PBE0-D3(BJ)/SMD//B3LYP-D4 with no outer waters predicts that the aqueous conversion of [WO2(C2O4)(OH)2]²⁻ (distorted octahedral, singlet, ligand bound by 2 carboxyl O) to [WO3(C2O4)]²⁻ (trigonal bipyramidal, singlet, ligand bound by 2 carboxyl O) (balanced by liquid water; ligand, in any protonation state: oxalate) (remark: not checked against measurements) has a standard Gibbs energy change at 25 °C of 6.1 kJ mol⁻¹. a collision-limit estimate on r2SCAN-D4//PBE0-D3(BJ) with Lindemann falloff gives the gas-phase reaction SiBr3CH3 → SiBr3 + CH3 (remark: not checked against measurements) a common logarithm of an upper bound to k in s⁻¹ at 300 °C, N2 bath gas at 100 Pa of -12.7. HSE06 on r2SCAN geometries gives an In atom (bonded to 6 O; 3.50 Å from the defect) at interstitial H (charge -1; as a hydroxyl; nearest metals Zn at 2.4 Å, Zn at 2.4 Å, Zn at 2.5 Å, Ga at 2.8 Å and In at 3.0 Å) in amorphous In-Ga-Zn oxide (In:Ga:Zn = 1:1:2) (remark: such values missed their lab check, which had only other elements; a learned potential made the glass; it may ionize in a larger cell; metals trap two of the electrons, and in HSE06 such forms are almost never as stable as charge +1) a ¹¹⁵In nuclear quadrupole coupling constant (C_Q) of 265 MHz. r2SCAN+rVV10 predicts that the reaction Ru(C6H6)(chd·H)* + H2 → RuH(C6H6)* + chd·H2 on amorphous SiO2 with 4.1 OH per nm², carrying the product of O-H* + Ru(C6H6)(chd) → O-Ru(C6H6)(chd·H)* (supercell area of 1.45 nm²) (remark: one patch of a glass that a learned potential made; the precursor's own reaction is doubtful; the reference surface relaxed to a lower form; the slab has a lower form) has a newly formed Ru-H bond length in the product of 1.60 Å. RPBE//rev-vdW-DF2 gives Ti(NH2)I2* dissociation to Ti(NH2)I* + I* on the TiN(100) surface exposing both N and Ti an E_TS − E_IS, with the adsorbed reactant as initial state of 0.57 eV. HSE06 hybrid DFT predicts that Y on the Si site (Y_Si) in 4H-carborundum (most stable configuration of each charge state) (remark: not checked against measurements) has a lowest principal elastic dipole moment at charge -1 and E_F = E_v (positive sign: defect expands the lattice) of 19.6 eV, an elastic dipole P_mid (intermediate eigenvalue, positive for outward expansion of the crystal), charge -1, E_F = VBM of 22.5 eV and a maximum principal elastic dipole, charge -1, E_F − E_VBM = 0 (positive for expansion) of 22.5 eV. r2SCAN-D4//ωB97X-D3(BJ) predicts that the precursor complex in the gas-phase ligand metathesis of NbBr5 with AlH(CH3)2 giving NbHBr4 and Al(CH3)2Br (singlet state) (remark: not checked against measurements) has an enthalpy minus the summed enthalpies of the isolated reactants, all at 298 K of -32.4 kJ mol⁻¹. ωB97X-D3(BJ) predicts that the transition state of the gas-phase protolysis NbF5 + HN(CH3)2 → Nb(N(CH3)2)F4 + HF (singlet path) has an imag. freq. (abs. value) of 108 cm⁻¹ and a Hirshfeld partial charge summed over the first reactant's atoms of -0.12 e. HSE06 hybrid DFT predicts that Mg on Hf's site in HfZrO4 (space group Pc) (net spin 1 μB at charge -1 and 0 μB at charge -2) (remark: one charge is never the lowest (negative U); from an extrapolated curve; such barriers missed their lab check, and real ones can be far lower) has a Marcus barrier for electron capture in charge state -1 of 1.96 eV. transition-state theory on CCSD(T)//PBE0-D3(BJ) gives the gas-phase reaction Ti(tBu)Cl3 → TiHCl3 + Me2C=CH2 (remark: not checked against measurements; the saddle lies below the separated products) a lg(k∞/s⁻¹) at T = 200 °C of -2.6, a lg(k∞/s⁻¹) at T = 300 °C of 0.2 and a lg(k∞/s⁻¹) at T = 400 °C of 2.2. CCSD(T)//ωB97X-D3(BJ) gives the gas-phase dissociative electron attachment e⁻ + Al(CF3)Cl → Al(CF3)⁻ + Cl (remark: not checked against measurements) a thermochemical threshold E_th(0 K) of 2.65 eV. LAK on r2SCAN geometries predicts that a Ga atom (bonded to 4 O; to 5 O without the defect; 3.61 Å from the defect) at an O vacancy holding two H (charge 0; as two H on metals; the missing O was bonded to 2 In, 1 Ga and 1 Zn; nearest metals In at 1.6 Å, Ga at 1.8 Å, Zn at 2.7 Å, In at 3.3 Å and Ga at 3.8 Å) in amorphous multicomponent oxide with In, Ga and Zn cations in a mole ratio of 1:3:2 (remark: such values missed their lab check; a learned potential made the glass; the structure isn't a minimum in HSE06; includes a lasting rearrangement of the glass) has a ⁷¹Ga C_Q of -14.6 MHz.